Na3Tl3PbCl8 in R-3m / r2SCAN+rVV10 / average Bader volume per Na atom: 9.3 Å3 / average Bader volume per Tl atom: 31.5 Å3 / average Bader volume per Pb atom: 23.6 Å3 / average Bader volume per Cl atom: 33.7 Å3
monoclinic Ca2In4Sn3 in C2/m / r²SCAN / average Bader volume per Ca atom: 14.9 Å3 / average Bader volume per In atom: 28.6 Å3 / average Bader volume per Sn atom: 32.7 Å3
triclinic NaErP2S6 in P-1 / r²SCAN / average Bader volume per Na atom: 10.2 Å3 / average Bader volume per Er atom: 15.1 Å3 / average Bader volume per P atom: 10.6 Å3 / average Bader volume per S atom: 29.6 Å3
rhombohedral Np2Ir3Zn in R-3m / r²SCAN / average Bader volume per Np atom: 18.8 Å3 / average Bader volume per Ir atom: 19.4 Å3 / average Bader volume per Zn atom: 11.5 Å3
TlBeBr3 in C2/m / r2SCAN+rVV10 / average Bader volume per Tl atom: 31.8 Å3 / average Bader volume per Be atom: 2.1 Å3 / average Bader volume per Br atom: 35.4 Å3
La5In4Sn in P4/mmm / r²SCAN / average Bader volume per La atom: 26.2 Å3 / average Bader volume per In atom: 35.8 Å3 / average Bader volume per Sn atom: 35.5 Å3
C15 GdFe2 in Fd-3m / r²SCAN / average Bader volume per Gd atom: 17.4 Å3 / average Bader volume per Fe atom: 16.5 Å3
tetragonal TiCuGaGe in P4/nmm / r²SCAN / average Bader volume per Ti atom: 10.7 Å3 / average Bader volume per Cu atom: 12.7 Å3 / average Bader volume per Ga atom: 17.2 Å3 / average Bader volume per Ge atom: 18.4 Å3
monoclinic PdZn in C2/m / r²SCAN / average Bader volume per Pd atom: 16.7 Å3 / average Bader volume per Zn atom: 11.6 Å3
orthorhombic BaSrCuGe2Si in Fmmm / r²SCAN / average Bader volume per Ba atom: 27.1 Å3 / average Bader volume per Sr atom: 20.5 Å3 / average Bader volume per Cu atom: 20.8 Å3 / average Bader volume per Ge atom: 27.4 Å3 / average Bader volume per Si atom: 26.1 Å3
rhombohedral Sr6BiFe(BO3)6 in R-3 / r2SCAN+U / average Bader volume per Sr atom: 16.4 Å3 / average Bader volume per Bi atom: 17.3 Å3 / average Bader volume per Fe atom: 7.6 Å3 / average Bader volume per B atom: 1.6 Å3 / average Bader volume per O atom: 14.9 Å3
LaScRuO6 in P312 / r²SCAN / average Bader volume per La atom: 19.3 Å3 / average Bader volume per Sc atom: 8.3 Å3 / average Bader volume per Ru atom: 9.3 Å3 / average Bader volume per O atom: 14.5 Å3
monoclinic RbYTe2O8 in C2/c / r²SCAN / average Bader volume per Rb atom: 22.0 Å3 / average Bader volume per Y atom: 12.5 Å3 / average Bader volume per Te atom: 8.8 Å3 / average Bader volume per O atom: 13.5 Å3
monoclinic La3Al2Sn4 in C2/m / r²SCAN / average Bader volume per La atom: 25.3 Å3 / average Bader volume per Al atom: 16.1 Å3 / average Bader volume per Sn atom: 35.2 Å3
orthorhombic FeGe in Pnma / r²SCAN / average Bader volume per Fe atom: 11.7 Å3 / average Bader volume per Ge atom: 15.9 Å3
tetragonal Y2RuAg2 in I4/mmm / r²SCAN / average Bader volume per Y atom: 15.4 Å3 / average Bader volume per Ru atom: 27.5 Å3 / average Bader volume per Ag atom: 22.4 Å3
monoclinic In3BiSe in P21/m / r2SCAN+rVV10 / average Bader volume per In atom: 26.9 Å3 / average Bader volume per Bi atom: 35.8 Å3 / average Bader volume per Se atom: 33.3 Å3
BiMgCoO5 in P21/c / r2SCAN+U / average Bader volume per Bi atom: 14.1 Å3 / average Bader volume per Mg atom: 4.8 Å3 / average Bader volume per Co atom: 9.2 Å3 / average Bader volume per O atom: 15.6 Å3
rhombohedral Sr2Zn17 in R-3m / r²SCAN / average Bader volume per Sr atom: 18.2 Å3 / average Bader volume per Zn atom: 16.3 Å3
orthorhombic Pd3In2As in Cmcm / r²SCAN / average Bader volume per Pd atom: 19.0 Å3 / average Bader volume per In atom: 19.3 Å3 / average Bader volume per As atom: 17.5 Å3
monoclinic Sr8Ge3N4 in Cc / r2SCAN+rVV10 / average Bader volume per Sr atom: 21.8 Å3 / average Bader volume per Ge atom: 41.9 Å3 / average Bader volume per N atom: 19.7 Å3
cubic AgRuF6 in F-43m / r²SCAN / average Bader volume per Ag atom: 19.1 Å3 / average Bader volume per Ru atom: 9.1 Å3 / average Bader volume per F atom: 14.4 Å3
Y3MgNi in P21/m / r²SCAN / average Bader volume per Y atom: 24.8 Å3 / average Bader volume per Mg atom: 34.1 Å3 / average Bader volume per Ni atom: 25.5 Å3
hexagonal CaPt2In in P63/mmc / r²SCAN / average Bader volume per Ca atom: 12.7 Å3 / average Bader volume per Pt atom: 24.9 Å3 / average Bader volume per In atom: 18.9 Å3
triclinic Pd7Ag4Au in P-1 / r²SCAN / average Bader volume per Pd atom: 15.9 Å3 / average Bader volume per Ag atom: 15.4 Å3 / average Bader volume per Au atom: 17.6 Å3
trigonal Na2CeF6 in P321 / r²SCAN / average Bader volume per Na atom: 8.2 Å3 / average Bader volume per Ce atom: 14.1 Å3 / average Bader volume per F atom: 13.6 Å3
cubic EuPt4In in F-43m / r²SCAN / average Bader volume per Eu atom: 16.8 Å3 / average Bader volume per Pt atom: 19.1 Å3 / average Bader volume per In atom: 18.1 Å3
monoclinic KB21H18 in C2 / r²SCAN / average Bader volume per K atom: 22.7 Å3 / average Bader volume per B atom: 6.6 Å3 / average Bader volume per H atom: 11.3 Å3
La2PtSn3 in Cm / r²SCAN / average Bader volume per La atom: 24.1 Å3 / average Bader volume per Pt atom: 28.0 Å3 / average Bader volume per Sn atom: 27.9 Å3
monoclinic Zn4CrSe5 in Cm / r²SCAN / average Bader volume per Zn atom: 14.7 Å3 / average Bader volume per Cr atom: 15.5 Å3 / average Bader volume per Se atom: 31.3 Å3
monoclinic C4H4O2N2 in P21/c / r2SCAN+rVV10 / average Bader volume per C atom: 9.8 Å3 / average Bader volume per H atom: 4.9 Å3 / average Bader volume per O atom: 16.8 Å3 / average Bader volume per N atom: 8.8 Å3
monoclinic MnPd8Al2 in C2/m / r²SCAN / average Bader volume per Mn atom: 11.2 Å3 / average Bader volume per Pd atom: 17.3 Å3 / average Bader volume per Al atom: 6.0 Å3